Computed values

With GGA-PBEsol, we obtain for Nb3Cr3C [Fd-3m] a formation energy of -0.23 eV per atom.